At the r2SCAN, from the elastic constants level, ZnMnS2 in P-4m2, no. 115 shows a longitudinal sound speed of a polycrystal of 5.23 km/s, a shear sound speed of a polycrystal of 2.61 km/s and a Debye temperature from the elastic constants of 316 K.
At the r2SCAN level, the YTiNbO6 (0 0 1) surface in P2_1/c, no. 14 shows a surface energy of 1.14 J/m2.
According to r2SCAN+rVV10, for the best-conducting or the mean polarisation, Ta3As2 in I4/mmm, no. 139 (remark: above a zero of ε1 at 1.02 eV that is too damped to count) has an energy of the lowest plasmon for the best-conducting or the mean polarisation of 21.45 eV.
At the r2SCAN level, alpha-Hg2MoO4 shows an electronic permittivity of 6.31.
At the r2SCAN's bands fitted to HSE06's (with spin-orbit coupling) level, TlBiS4 in Ibca, no. 73 (temperature: 900, bands: hse06, doping: 19) shows a band gap of the bands used, in HSE06 with spin-orbit coupling, negative for an overlap of 0.51 eV.
At the HSE06 level, Ba3Ga3N5 in C2/c, no. 15 shows a formation energy of -0.55 eV/atom.
At the r2SCAN level, NaN3 in Pa-3, no. 205 shows a density of 1.97 g/cm³, an energy above competing phases of 22 meV/atom and a cohesive energy of 3.97 eV/atom. When NaN3 (hexagonal, R-3m) is measured, the density is 1.846 g/cm³ (293 K).
According to HSE06, Ag2HgSnSe2S2 in C2, no. 5 has a calculated least direct gap of 0.75 eV.
At the r2SCAN level, Ba3Ca4Ru in C2/m, no. 12 shows a magnetic moment of 0.00 μB/atom.
At the r2SCAN+U level, SrW2O6 in Pbcn, no. 60 shows a volume of 13.1 Å³/atom.
At the r2SCANh level, Cs7Li4TlTa4O16 in Pm, no. 6 shows a magnetic moment of 0.00 μB/atom.
At the HSE06 level, ScNbO4 in P2_1/c, no. 14 shows a formation energy of -3.18 eV/atom.
At the HSE06 level, CdTe3 in C2/c shows a calculated least direct gap of 0.67 eV.
According to r2SCAN, Si4P4SeS in Cm, no. 8 has a volume of 20.8 Å³/atom.
According to isotropic Eliashberg theory in r2SCAN, Zr2Zn in I4/mmm, no. 139 (spin-orbit: if heavy) has a superconducting temperature by isotropic Eliashberg theory of 3.3 K.
At the r2SCAN level, V6PtZn in Pm-3 shows a largest atomic moment of 0.65 μB, a magnetisation of 0.00 T, a size of the spin polarisation at Fermi level of 0.00 % and a lead of parallel spins over the best other order of -7 meV per magnetic atom.
According to Boltzmann equation in r2SCAN, zinc-blende MgSe in F-43m, no. 216 (temperature: 300) has a mean lattice thermal conductivity in r2SCAN at 300 K of 26.9 W/(m K), a lattice thermal conductivity in its worst direction at 300 K by the Boltzmann equation in r2SCAN of 26.93 W/(m K), a ratio of the best direction's lattice thermal conductivity to the worst's at 300 K by the Boltzmann equation in r2SCAN of 1.00, a mean width of the phonons, as a share of their frequency, at 300 K by the Boltzmann equation in r2SCAN of 0.74 % and a share of the lattice thermal conductivity that is tunnelling between modes at 300 K by the Boltzmann equation in r2SCAN of 0.65 %.
According to r2SCAN, Nb2WRe in Fm-3m, no. 225 has a volume of 16.5 Å³/atom.
According to HSE06, Cd2GeSiP4 in I-4, no. 82 has a formation energy of -0.22 eV/atom.
At the HSE06 with independent particles level, KPdF5 in P2_12_12_1, no. 19 (wavelength: 193) shows an absorption coefficient at 193 nm on HSE06's bands of 57.16 per μm, an electronic permittivity by independent particles on HSE06's bands of 2.86 and a Abbe number on HSE06's bands of 22.4.
According to r2SCAN+rVV10, MgIn3SnP5 in C222_1, no. 20 has a bulk modulus of 68 GPa.
At the r2SCAN+rVV10 level, Ga4GeN5 in I-4 shows a formation energy of -0.43 eV/atom.
At the r2SCAN level, the PdCu4Cd4In (11-20) surface in R3m, no. 160 shows a surface energy of 0.98 J/m2.
According to r2SCAN, the ZnHfN2 (3 2 0) surface in Pna2_1, no. 33 (remark: may be polar) has a surface energy of 1.96 J/m2.